compound	symmetry	theory	remark	heat of formation [eV/atom]
Al3 Mo1 Ti2	Cmmm, orthorhombic	r2SCAN+SOC	-	-0.39
Bi1 Cs2 La1 Te4	P2/m, monoclinic	SG4	doubtful: it includes the strain energy of another functional's geometry	-0.97
CaScCu2Ge2	P-3m1	r2SCAN-L	-	-0.58
Cu2 Ni1 W1	Pmmm, orthorhombic	HSE06	-	0.42
As1 C1 P1 V2	P2/m, monoclinic	BEEF-vdW	-	-0.36
Au2 Mg1 Sc1 Y1	I-4m2, tetragonal	PBEsol	-	-0.61
Ba2 Ca1 Se3	P-3m1, trigonal	PET-OMat-S (machine-learned potential)	-	-2.00
Li2 Nb2 Se3 Te1	P3m1, trigonal	HSE06	-	-1.12